Calculated properties

At the TM level, Zr4Te4SSe3 (Cm) shows an electronic density of states near the Fermi level (within about 0.4 eV) of 0.225 states/eV per atom.
At the r2SCAN+SOC level, V5Ti (P2/m) shows an electronic density of states near the Fermi level (within about 0.4 eV) of 1.575 states/eV per atom.
At the HSE06 level, LuIn2S4 (Imma) shows an electronic density of states near the Fermi level (within about 0.4 eV) of 0.271 states/eV per atom.
At the LDA level, Pd4Ti (I4/m) shows an electronic density of states near the Fermi level (within about 0.4 eV) of 0.904 states/eV per atom.